Calculated properties

compound  space group  theory  vibrational free energy at 50 K [meV atom⁻¹]  vibrational free energy at 100 K [meV atom⁻¹]  vibrational free energy at 200 K [meV atom⁻¹]  vibrational free energy at 298 K [meV atom⁻¹]  vibrational free energy at 600 K [meV atom⁻¹]  vibrational free energy at 1000 K [meV atom⁻¹]
monoclinic CsCrP$_{2}$S$_{7}$  C2, no. 5  r2SCAN meta-GGA  46  42  25  -1  -121  -337
monoclinic BaVO$_{2}$(AsO$_{4}$)  P2$_{1}$/c, no. 14  r2SCAN meta-GGA  72  69  59  40  -50  -224
monoclinic La$_{2}$SiO$_{4}$(CN$_{2}$)  P2$_{1}$/c, no. 14  r2SCAN meta-GGA  86  84  75  58  -27  -191
monoclinic CaLa$_{2}$Se$_{4}$  P2/m, no. 10  r2SCAN+rVV10  22  17  -8  -44  -198  -463
cubic HfFeIrGa  F$\bar{4}$3m, no. 216  r2SCAN meta-GGA  31  27  10  -19  -150  -383
monoclinic Tl$_{2}$Sr$_{3}$I$_{8}$  C2/m, no. 12  r2SCAN+rVV10  9  -4  -46  -99  -309  -648
G-phase Ti$_{6}$Ni$_{7}$Al$_{16}$  -  r2SCAN meta-GGA  48  47  36  17  -83  -274
SrAl2Ge2  P-3m1  r2SCAN meta-GGA  35  31  14  -13  -139  -366
tetragonal Ba$_{2}$WS$_{5}$  I4mm, no. 107  r2SCAN+rVV10  32  27  5  -27  -169  -415
hexagonal Tb$_{3}$FeAlS$_{7}$  P6$_{3}$, no. 173  r2SCAN meta-GGA  38  34  18  -9  -133  -356
rhombohedral CaNiPt$_{3}$O$_{8}$  R$\bar{3}$m, no. 166  r2SCAN+U  71  70  62  47  -34  -195
monoclinic calcium wolframate  P2/c, no. 13  r2SCAN meta-GGA  70  68  58  41  -47  -218